DFT results

## NiCo4VS8 (R3m)
r2SCAN meta-GGA results
rms displacement along one axis at 298 K (Ni): 0.071 Å
rms displacement along one axis at 298 K (Co): 0.066 Å
rms displacement along one axis at 298 K (V): 0.066 Å
rms displacement along one axis at 298 K (S): 0.069 Å